Computed values

[PBEsol] GaAlNP in No. 156: V/N = 15.4 Å3/atom
[PET-OMat-S (machine-learned potential)] Fe5PtNi4 in No. 123: C44 = 119.7 GPa, VRH Poisson's ratio = 0.193, longitudinal sound speed in the polycrystalline material = 4.898 km s⁻¹, speed of sound (shear waves, polycrystal) = 3.023 km s⁻¹, Debye characteristic temperature from elastic data = 435.6 K